{"formula": "non-defect O atom near the interface of a-InGaZn4O7 with an a-Al2O3 overlayer", "case": "6.4 Å into the amorphous InGaZn4O7 from interface 1, total charge +1, reaction: O-H → H on another O, sought towards the channel's middle", "xc": "HSE06", "remark": "one path at one site in one model; not checked against measurements", "activation energy of the forward reaction [eV]": 0.56}
{"formula": "near-interface C dangling bond backed by three Si, SiO2 on the polar faces of 4H-SiC, model 2", "case": "0.8 Å into the 4H-SiC from interface 2, the C face, (000-1), of 4H-SiC against SiO2, total charge 0, reaction: C• + H2 → C-H + H", "xc": "HISS", "remark": "one path at one site in one model; the same calculation in HSE06 missed its lab check", "activation energy of the forward reaction [eV]": 0.96, "activation energy for the reverse reaction, Ea,r [eV]": 0.82, "ΔE = E_final − E_initial [eV]": 0.14}
{"formula": "a-La2O3/a-SiO2 interface with a nearby oxygen vacancy", "case": "1.8 Å into the amorphous La2O3 from interface 1, total charge +2, reaction: H in the O vacancy + H on a nearby anion → the vacancy + H2", "xc": "r2SCAN", "remark": "one path at one site in one model; not checked against measurements", "activation energy of the forward reaction [eV]": 0.52, "activation energy for the reverse reaction, Ea,r [eV]": 0.16, "ΔE = E_final − E_initial [eV]": 0.36}
{"formula": "•Si≡Si3 defect near the SiO2/Si(001) interface", "case": "0.7 Å into the Si from interface 2, total charge +1, reaction: Si-H + H in a bond of the channel → bare Si + H2", "xc": "HISS", "remark": "one path at one site in one model; an end point may not be fully relaxed; the reactants have a lower arrangement; the same calculation in HSE06 missed its lab check", "activation energy of the forward reaction [eV]": 0.81, "ΔE = E_final − E_initial [eV]": 0.47}
{"formula": "non-defect O atom near the interface of a-InGaZn4O7 with an a-HfO2 overlayer", "case": "3.1 Å into the amorphous HfO2 from interface 2, total charge +1, reaction: O-H → H on another O, sought towards the channel's middle", "xc": "HSE06", "remark": "one path at one site in one model; not checked against measurements", "activation energy of the forward reaction [eV]": 0.42}
{"formula": "SiO2/Si0.5Ge0.5(001) strained to Si", "case": "Si dangling bond (backed by two Si and one Ge, a model of the Pb1 centre) near the interface, 1.0 Å into the Si0.5Ge0.5 from interface 1, total charge 0, reaction: Si-H → bare Si + H in a nearby bond", "xc": "RPBE", "remark": "one path at one site in one model; the same calculation in HSE06 missed its lab check", "activation energy of the forward reaction [eV]": 2.39, "activation energy for the reverse reaction, Ea,r [eV]": 0.57, "ΔE = E_final − E_initial [eV]": 1.82}
{"formula": "a-Al2O3/a-InGa3Zn2O8 interface with a nearby oxygen vacancy", "case": "2.6 Å into the amorphous InGa3Zn2O8 from interface 1, total charge +2, reaction: H in the O vacancy + H on a nearby anion → the vacancy + H2", "xc": "HISS", "remark": "one path at one site in one model; may include a change elsewhere in the stack; not checked against measurements", "activation energy of the forward reaction [eV]": 1.06, "activation energy for the reverse reaction, Ea,r [eV]": 0.20, "ΔE = E_final − E_initial [eV]": 0.86}
{"formula": "•Si≡Si3 defect near the HfO2/Si(001) interface", "case": "0.7 Å into the Si from interface 2, the lower (001) face of Si against HfO2, total charge 0, reaction: Si• + H2O → Si-OH + H", "xc": "RPBE", "remark": "one path at one site in one model; the released atom ends up bonded, not free; an end point may not be fully relaxed; more than one step, with one saddle converged; not checked against measurements", "activation energy of the forward reaction [eV]": 0.19}
{"formula": "a-HfO2/a-In2O3 interface with a nearby oxygen vacancy", "case": "0.0 Å into the amorphous HfO2 from interface 1, total charge +1, reaction: H in the O vacancy → the vacancy + H on a nearby anion", "xc": "HSE06", "remark": "one path at one site in one model; an end point may not be fully relaxed; may include a change elsewhere in the stack; more than one step, with one saddle converged; not checked against measurements", "activation energy of the forward reaction [eV]": 2.12}
{"formula": "an O vacancy near the interface of amorphous HfO2 on amorphous InGa3Zn2O8", "case": "6.3 Å into the amorphous InGa3Zn2O8 from interface 1, total charge 0, reaction: the O vacancy + H2 → 2 H on its cations", "xc": "r²SCAN+rVV10", "remark": "one path at one site in one model; an end point may not be fully relaxed; not checked against measurements", "activation energy of the forward reaction [eV]": 0.59, "activation energy for the reverse reaction, Ea,r [eV]": 1.12, "ΔE = E_final − E_initial [eV]": -0.53}
{"formula": "a Si dangling bond (backed by three Si) near the interface of Al2O3 on Si(001)", "case": "0.9 Å into the Si from interface 1, the upper (001) face of Si against Al2O3, total charge 0, reaction: Si-H → bare Si + H in a nearby bond", "xc": "RPBE", "remark": "one path at one site in one model; the same calculation in HSE06 missed its lab check", "activation energy of the forward reaction [eV]": 1.73}
{"formula": "an In dangling bond (backed by two P and one O) near the interface of Al2O3 on In-terminated InP(001)", "case": "0.4 Å into the InP from interface 2, the lower cation-terminated (001) face of InP against Al2O3, total charge 0, reaction: In-H → bare In + H in a nearby bond", "xc": "RPBE", "remark": "one path at one site in one model; the bonds that change differ from those named; not checked against measurements", "activation energy of the forward reaction [eV]": 1.16}